Simulation summary

According to r2SCAN+rVV10, LiTl2TaTe4 (I-42m) has a theoretical density of 7.11 g/cm³ and an E_coh of 3.57 eV per atom. At the r2SCAN level, L21 ScPt2In shows a solar absorption efficiency of a flat surface of 32 %, a plasmonic FOM (−Re ε/Im ε) at 633 nm of 1.66, a R at 633 nm of 73 %, a visible light transmission (VLT) at 10 nm film thickness of 58 %, a reflectance difference between polarizations at 633 nm of 0 points and a median-to-maximum ratio of the plasma frequencies along the three principal axes of 1. At the r2SCAN level, YbHg3 (P63/mmc) shows a theoretical density of 13.44 g/cm³, an E_hull (compound itself excluded from the hull) of -43 meV atom⁻¹, an E_coh of 1.29 eV per atom and a Fermi-level density of states of 0.54 per eV per atom. At the r2SCAN level, VNi4P16 (C2/c) shows a volume-normalized absorption cross-section of a small spherical particle in water, averaged over λ = 700–1350 nm of 4.4 μm² per μm³ and a volume-normalized absorption cross-section of a small spherical particle in water, averaged over λ = 400–700 nm of 8.8 μm² per μm³. According to PBEsol, K2Sn2O3 (Cm) has a calculated smallest valence-to-conduction band separation at the same k-point of 1.19 eV. At the Boltzmann equation in r2SCAN level, delafossite copper scandium oxide (R-3m) (temperature: 300) shows a r2SCAN direction-averaged lattice thermal conductivity κ_L at room temperature of 22.9 W/(m K). At the r2SCAN level, K7Nb6SbO21 (Cm) (spin-paired calculation) shows a theoretical density of 4.76 g/cm³ and an E_coh of 5.68 eV per atom. According to r2SCAN, RhIrB2 (P-6m2) has a ΔE_f of -0.34 eV per atom. According to r2SCAN+rVV10, SrBrCl (P4/nmm) (no spin) has a theoretical density of 3.68 g/cm³ and an E_coh of 4.23 eV per atom. At the r2SCAN level, W9Al2Si (P-3c1) shows a R(58.4 nm) from TDDFT of 35.6 %, a R(30.4 nm) from TDDFT of 0.33 %, a TDDFT absorption depth at 58.4 nm of 8.0 nm and a TDDFT absorption depth at 30.4 nm of 25.1 nm. At the r2SCAN level, strontium perrhenate (P4/nnc) (remark: without LO-TO splitting) shows a highest optical phonon frequency at Γ of 1022 cm⁻¹. At the r2SCAN+rVV10 level, LiSb5S8 (P-1) shows a ΔE_f of -0.45 eV per atom.